Computed values

formula, functional, remark, ν_TO(Γ) [1/cm]
scheelite-type BaMoO4, BLYP, the highest polar mode's, 774